First-principles data

compound, space group, system, method, atomic volume [A^3/atom]
BaSrF4, P4/mmm, 1 + 1 superlattice, GGA-PBEsol, 17.8
ZnSnSe2, Pm, -, SevenNet-l3i5 (machine-learned potential), 27.7
MgSn2Br6, P-31m, -, DFT-LDA, 29.4
CdZnSeTe, P3m1, -, Stillinger-Weber (force field), 28.1
GaAlAs2, R3m, -, GFN1-xTB (tight binding), 22.8
Hf4CN3, C2/m, -, optB86b-vdW, 11.7
Pd2SiGe, Pmc21, 3 + 3 superlattice, GGA-PBEsol, 15.2
InGaAsBi, Pmm2, -, GGA-PBEsol, 29.8